First-principles data

Formula; Case; Theory; Remark; Initial-state chemical shift of the O 1s binding energy from its mean in the defect-free film [eV]; Initial-state O 1s core-level binding energy shift relative to the same atom in the defect-free structure [eV]
a-InGaZnO4 (low density, 5.53 g/cc); "O atom (bonded to 2 In, 1 Ga and 1 Zn; 3.34 Å from the defect) at interstitial H (charge -1; as a hydroxyl; nearest metals In at 2.6 Å, Ga at 2.6 Å, Ga at 3.1 Å, In at 3.3 Å and Ga at 3.4 Å)"; r2SCAN; "not checked against measurements; a learned potential made the glass; metals trap two of the electrons, and in HSE06 such forms are almost never as stable as charge +1; without the cell's charged background, about 0.2 eV higher per unit of positive charge; with the core hole its sign may differ"; 1.03; 0.08